Simulation summary

formula; space group; case; method; result
lutetium pyrosilicate; P2₁/c; (010) face, 10.6 Å film; PBEsol+D3; electron affinity (EA) 2.53 eV
Ca1 Pt2; P6₃/mmc; neutral Pt vacancy (VPt) (site 1 of 2), 36-atom cell; PBEsol; density of states within about 0.4 eV of the Fermi energy 0.546 states/eV per atom